Crystal; Space group; Functional; Formation energy from the elements [eV atom⁻¹]; experiment
thorium(IV) selenide (ThSe2); #225; r²SCAN+rVV10; -2.00; -
RbNbCl3; #194; DFT-PBE; -1.40; -
Cu3AsSe4; I-42m; DFT-HSE06; -0.24; formation enthalpy = -0.2037 eV/atom (298 K, EMF)
K5Ni2Sn6As6; #156; DFT-r2SCAN; -0.41; -
YbPtIn; #62; DFT-PBE; -0.88; -
TiNbS4; C2/m; r²SCAN+rVV10; -1.35; -
TiSnS3; #14; r²SCAN+rVV10; -1.09; -
bismuth sesquioxide (Bi2O3); #36; r²SCAN+rVV10; -1.29; Bi2O3 (P21/c): formation enthalpy = -573.9 kJ/mol
Sc3TiCu2Si3; #38; DFT-r2SCAN; -0.67; -
rubidium hexafluoroscandate (Rb3ScF6); #148; DFT-r2SCAN; -3.54; -
HoNiSb2; #129; DFT-r2SCAN; -0.73; -
Hf3CoN; #63; r²SCAN+rVV10; -1.04; -